CH₃CH₂I adsorbed on (110)-oriented molybdenum after prior adsorption of 2.3 C₅H₅ groups per nm², 1.75 nm² surface supercell | r2SCAN+rVV10//rev-vdW-DF2 (remark: the same calculation in rev-vdW-DF2 missed its lab check on clean surfaces; the clean surface's cell may differ in width) | adsorption energy relative to that on the clean surface (positive = destabilized) 0.12 eV